Computed values

compound  case  theory  remark  result
+2 charge state of a peroxide created by self-trapping of holes in a-Ga-Zn-O (Ga-to-Zn ratio of 2 to 1)  within a few angstroms of a valence-band-edge oxygen atom, originally with zinc neighbors at 1.81, 1.84 and 1.91 Å, Fermi energy at the conduction band edge, with respect to the perfect film  DD-PBE0  a learned potential made the glass; not checked against measurements, and a related check on crystals missed; one site in one model  formation energy (charge +2) 5.62 eV
NH2* on CH-precovered Ru(0001), 9.8 CH nm⁻²  simulation cell of 1.02 nm² in the surface plane  rev-vdW-DF2  this method missed its lab check on clean surfaces  formation energy (against NH3(g) and H2(g)) -0.66 eV; change in adsorption energy from the clean surface (positive if weaker) 0.09 eV
F on O's site in amorphous In-Ga-Zn oxide (In:Ga:Zn = 1:3:6)  mean over 3 sites with 1 Ga + 2 Zn around the defect's anion, Fermi level at the conduction band minimum, against ½F2 and ½O2  HSE06  a learned potential made the glass; not checked against measurements; some of its traps are shallow in r2SCAN, and may ionise in a larger cell  formation energy (charge -1) 0.69 eV
CH on I-precovered Rh(111) (4.0 I/nm²)  simulation cell of 1.01 nm² in the surface plane  rev-vdW-DF2  this method missed its lab check on clean surfaces  formation energy (against CH4(g) and H2(g)) 0.89 eV; change in adsorption energy from the clean surface (positive if weaker) 0.30 eV
CCC adsorbed on Al/Co-terminated CoAl(110)  -  RPBE//rev-vdW-DF2  the same calculation in rev-vdW-DF2 missed its lab check; the program warned about an electronic state  formation energy (against CH4(g) and H2(g)) 5.87 eV
one F atom replacing one O atom in a-InGaZnO4 at a reduced density of 5.53 g/cm³  mean over 5 sites with 1 In + 1 Ga + 1 Zn around the defect's anion, Fermi level at the conduction band minimum, against ½F2 and ½O2  HSE06  a learned potential made the glass; not checked against measurements  formation energy (charge +1) -0.49 eV
Mo(CH3)Cl2 adsorbate on Mo(110)  -  r2SCAN+rVV10//rev-vdW-DF2  the same calculation in rev-vdW-DF2 missed its lab check; some starts fell apart, so it may be short-lived  formation energy (against Mo(s), CH4(g), HCl(g) and H2(g)) -2.68 eV
interstitial F in amorphous In-Ga-Zn oxide (In:Ga:Zn = 1:1:2)  at a site where it rests at charge -1 as a fluoride ion, with F bonded to Zn at 2.03 Å, Zn at 2.14 Å, In at 2.20 Å, Fermi level at the conduction band minimum, against ½F2  DD-PBE0  a learned potential made the glass; not checked against measurements; one site in one model  formation energy (charge -1) -4.28 eV
an interstitial O2 molecule in amorphous In-Zn oxide (In:Zn = 5:1)  at a site beside a void where it rests at charge 0 as a triplet O2 molecule, with O bonded to In at 2.65 Å, and O bonded to In at 2.54 Å, Fermi level at the conduction band minimum, against O2 gas  HISS  a learned potential made the glass; not checked against measurements, and a related check on crystals missed; without dispersion; one site in one model  formation energy (charge 0) 1.01 eV; formation energy (charge -1) -0.28 eV; formation energy (charge -2) -0.35 eV
HCO adsorbate on Ir(111)  -  optB88-vdW//rev-vdW-DF2  the same calculation in rev-vdW-DF2 missed its lab check  formation energy (against CH4(g), H2O(g) and H2(g)) 1.09 eV
adsorbed Al(CH3)2BrCl on Al/Sc-terminated Al3Sc(111)  -  RPBE//rev-vdW-DF2  the same calculation in rev-vdW-DF2 missed its lab check  formation energy (against Al(s), HBr(g), CH4(g), HCl(g) and H2(g)) -1.47 eV
H interstitial near the amorphous ZrO2/amorphous Al2O3 interface  within amorphous Al2O3, 1.7 Å off interface 1, attached to 1 O in charge state q = +1, to 1 Al in charge state q = -1, electron chemical potential at the VBM of a-ZrO2, H2 molecules as reference  HISS  one site in one model; not checked against measurements  formation energy (charge +1) -3.84 eV; formation energy (charge -1) 4.94 eV
an O vacancy near the interface of amorphous HfO2 on amorphous InGa3Zn2O8  6.3 Å into the amorphous InGa3Zn2O8 from interface 2, at a site bonded to 3 Ga + 1 Zn, Fermi level at the VBM of amorphous InGa3Zn2O8, against O2 molecules  HSE06  one site in one model; a nearby site is lower; a lower state of another sort isn't counted; a lower structure may be missing; not checked against measurements  formation energy (charge +2) -0.84 eV
CH2CHCH adsorbate on TaSi2(10-12), Si-terminated  -  optB88-vdW//rev-vdW-DF2  the same calculation in rev-vdW-DF2 missed its lab check  formation energy (against CH4(g) and H2(g)) 2.44 eV
CH2C(CH)OH adsorbate on Ni(111)  -  rev-vdW-DF2  this method missed its lab check  formation energy (against CH4(g), H2O(g) and H2(g)) 3.01 eV
CH2CHCH2 adsorbate on NiSi2(111), Si-terminated  -  r2SCAN+rVV10//rev-vdW-DF2  the same calculation in rev-vdW-DF2 missed its lab check  formation energy (against CH4(g) and H2(g)) 2.42 eV
SiH2F adsorbate on Mo3Si(110), Si-terminated  -  RPBE//rev-vdW-DF2  the same calculation in rev-vdW-DF2 missed its lab check  formation energy (against HF(g), SiH4(g) and H2(g)) -1.66 eV
Mo(HCl)NCl3 adsorbate on the mixed molybdenum/nitrogen termination of beta-Mo2N(001)  -  optB88-vdW//rev-vdW-DF2  the same calculation in rev-vdW-DF2 missed its lab check; some starts fell apart, so it may be short-lived  formation energy (against Mo(s), HCl(g), NH3(g) and H2(g)) -5.48 eV
NH2N adsorbed on N/Ti-terminated TiN(100)  -  rev-vdW-DF2  this method missed its lab check  formation energy (against NH3(g) and H2(g)) 1.89 eV
CCHCHCHC adsorbed on Cu(111)  -  optB88-vdW//rev-vdW-DF2  the same calculation in rev-vdW-DF2 missed its lab check  formation energy (against CH4(g) and H2(g)) 7.56 eV
CH2C(O)CHC(C)O adsorbate on Co(0001)  -  optB88-vdW//rev-vdW-DF2  the same calculation in rev-vdW-DF2 missed its lab check  formation energy (against CH4(g), H2O(g) and H2(g)) 6.29 eV
oxygen vacancy near the Al2O3/Si(001) interface  1.4 Å into the amorphous Al2O3 from interface 1, the upper (001) face of Si against Al2O3, at a site bonded to 2 Al + 1 Si, Fermi level at the VBM of Si, against O2 molecules  HSE06  one site in one model; not checked against measurements  formation energy (charge +1) 4.80 eV
O-site Cl in amorphous In-Zn mixed oxide ([In]:[Zn] = 1:3)  O site, d(O–Zn) = 1.92, 2.15 Å and d(O–In) = 2.17, 2.43 Å in the defect-free cell, E_F = E_CBM, chemical potentials from ½Cl2 and ½O2  r2SCAN  a learned potential made the glass; not checked against measurements; one site in one model  formation energy (charge +1) 1.29 eV
near-interface H interstitial in HfO2/Si(001)  0.3 Å into the Si from interface 1, the upper (001) face of Si against HfO2, bonded to 1 O at charge +1, bonded to 2 Hf at charge -1, Fermi level at the VBM of Si, against H2 molecules  HISS  one site in one model; a lower state of another sort isn't counted; not checked against measurements  formation energy (charge 0) 2.02 eV
TaCp(CO) adsorbed on N-terminated ε-TaN(10-11)  -  r2SCAN+rVV10//rev-vdW-DF2  the same calculation in rev-vdW-DF2 missed its lab check  formation energy (against Ta(s), CH4(g), H2O(g) and H2(g)) 4.29 eV
adsorbed CHCNCH on Al/Ir-terminated IrAl(110)  -  rev-vdW-DF2  this method missed its lab check  formation energy (against CH4(g), NH3(g) and H2(g)) 4.67 eV
CH2NH2 adsorbed on Al-terminated RuAl(100)  -  RPBE//rev-vdW-DF2  the same calculation in rev-vdW-DF2 missed its lab check  formation energy (against CH4(g), NH3(g) and H2(g)) 0.77 eV
amorphous indium gallium zinc oxide (In:Ga:Zn = 1:4:1 in atomic ratio) with interstitial oxygen  at a site where it rests at charge 0 as a peroxide ion, with O bonded to In at 2.17 Å, In at 2.23 Å, and O bonded to Ga at 1.93 Å, Ga at 2.02 Å, Fermi level at the conduction band minimum, against ½O2  HSE06 (relaxed in HSE06)  a learned potential made the glass; not checked against measurements, and a related check on crystals missed; one site in one model  formation energy (charge 0) 0.97 eV; formation energy (charge -1) 0.15 eV; formation energy (charge -2) -1.31 eV
Ti(CH3NCH2) surface species on C54-TiSi2(131) with Si and Ti in the outermost layer (axis lengths a < b < c)  -  optB88-vdW//rev-vdW-DF2  the same calculation in rev-vdW-DF2 missed its lab check  formation energy (against Ti(s), CH4(g), NH3(g) and H2(g)) 0.72 eV
O-site N in amorphous In-Zn mixed oxide ([In]:[Zn] = 1:2)  O site, d(O–Zn) = 2.02, 2.04 Å and d(O–In) = 2.09, 2.16 Å in the defect-free cell, E_F = E_CBM, chemical potentials from ½N2 and ½O2  HSE06  a learned potential made the glass; not checked against measurements, and a related check on crystals missed; one site in one model  formation energy (charge +1) 5.20 eV; formation energy (charge -1) 4.35 eV
WI adsorbate on W(110)  -  rev-vdW-DF2  this method missed its lab check; a pose with a barely broken bond is lower; some starts fell apart, so it may be short-lived  formation energy (against W(s), HI(g) and H2(g)) -0.70 eV
O-site F in amorphous In-Ga mixed oxide ([In]:[Ga] = 1:1)  O site, originally CN = 3 with r(O–Ga) = 1.84, 1.85 Å and r(O–In) = 2.18 Å, E_C − E_F = 0, w.r.t. ½F2 and ½O2  r2SCAN  a learned potential made the glass; not checked against measurements; one site in one model; in a larger cell the conduction band may take its electrons  formation energy (charge -1) 1.58 eV